Calculations on N2O adsorbed on Ir(111) with rev-vdW-DF2 yield a shortest N-Ir distance (adsorbate N, surface Ir) of 1.98 Å, a shortest O-Ir distance (adsorbate O, surface Ir) of 2.05 Å, a d(N–N) in the adsorbate of 1.20 Å and a N–O bond distance in the adsorbate of 1.35 Å.